DFT results

formula  space group  functional  E_f [eV/atom]
PdNiGe  P4/nmm  PBE  -0.45